Computed values

ordered CdSe0.5Te0.5 (No. 160) by mBJ → calculated largest spacing between adjacent energy levels near the Fermi level 1.371 eV, calculated HOMO-LUMO energy gap ΔEHL 1.371 eV
ordered Mg0.5Zn0.5S0.25Se0.75 (No. 156) by r2SCAN → a-axis length 4.053 Å, cell length c 13.25 Å
ordered GeTe0.5Se0.5 (No. 160) by PBE → calculated direct gap Eg,dir 0.417 eV
GaSe, point defect Vac_{Ga}^{0} (site 1 of 3) in a sheet, 36-atom simulation cell by PBEsol (remark: doubtful) → total spin moment per cell 0.500 μ_B, largest local spin magnetic moment μ_spin 0.084 μ_B
Ba2TiNbO6 (Cmmm), N substituting for O (next to 2 Ti), 1 in 18 by r2SCAN+D3(BJ) (remark: doubtful: it includes the strain energy of another functional's geometry) → substitution energy E_sub 3.38 eV
orthorhombic potassium zirconate (Pnma, no. 62), Rb incorporated on the K sublattice, 1/8 substitution by HSE06@PBE → calculated largest spacing between adjacent energy levels near the Fermi level 5.306 eV, calculated HOMO-LUMO energy gap ΔEHL 5.306 eV
IrCoAl2, (110) film, about 8 Å thick, with Ti for the outermost Al by PBE → electronic density of states near the Fermi level (within about 0.2 eV) 0.786 states/eV per atom
PtPd5Si3 (No. 38) by r2SCAN → V/N 14.2 Å^3/atom
Mg6ZnS7 (R-3m), neutral S vacancy (site 3 of 4), 42-atom cell, from the pure elements by PBE → formation energy 4.14 eV
wurtzite GaN, (10-10) surface plane, slab thickness = 5.5 Å by r2SCAN+D4 → ionization energy 5.94 eV; vs measured: GaN (P63mc): ionisation energy 7.5 eV (p-type; sum of electron affinity and band gap)
Sn2S3Se (Imm2) by LAK → calculated direct gap Eg,dir 1.211 eV
BaSrHf2O6 (I-42m), (100) surface, 8.7 Å film by PBEsol (remark: doubtful) → calculated direct gap Eg,dir 3.651 eV